Computed values

| crystal | case | theory | remark | Si 2p binding energy shift with respect to the corresponding site in the pristine bulk [eV] | ΔE_B(Si 2p) relative to the perfect-crystal Si site average [eV] |
|---|---|---|---|---|---|
| 4H-SiC | vacancy on the C sublattice adjacent to Ge replacing Si, 4H polytype, charge -2, on the C site with 4 Si at 1.89 Å and the Si site with 4 C at 1.89 to 1.90 Å, atom: Si with 3 C at 2.05 to 2.14 Å, 2 Si at 2.47 Å and 1 Ge at 2.55 Å, 1.3 Å from the defect | HSE06 ΔSCF on r²SCAN geometries | such values missed their lab check; the frozen core may make Si's shifts 10 to 20% too large | -1.20 | -1.19 |